First-principles data

Calculations on the reaction RhH(PF3)2* → RhH(PF3)* + PF3* on Rh(111) with rev-vdW-DF2 yield a transition-state Rh–F bond length for the bond being broken of 2.73 Å, a transition-state imaginary-mode wavenumber with immobile slab atoms, sign dropped of 36 cm^-1, a net QTAIM charge on the adsorbate in the transition state of 0.01 e and a zero-point energy correction to the forward activation energy of -0.04 eV.
Calculations on the decomposition RhF$_6$* → RhF$_5$* + F* over MnP-structured RhSi (011), Si termination, axes b < a < c with rev-vdW-DF2 (remark: it probably has a faster way to split) yield a transition-state Rh–F bond length for the bond being broken of 2.60 Å, a transition-state imaginary-mode wavenumber with immobile slab atoms, sign dropped of 47 cm^-1, a net QTAIM charge on the adsorbate in the transition state of -2.23 e and a zero-point energy correction to the forward activation energy of -0.02 eV.
Calculations on the surface dissociation step Rh(C$_2$H$_5$)F$_2$* + * → Rh(C$_2$H$_5$)F* + F* on Al/Rh-terminated RhAl(110) with rev-vdW-DF2 yield a transition-state Rh–F bond length for the bond being broken of 2.21 Å, a transition-state imaginary-mode wavenumber with immobile slab atoms, sign dropped of 65 cm^-1, a net QTAIM charge on the adsorbate in the transition state of -1.38 e and a zero-point energy correction to the forward activation energy of -0.05 eV.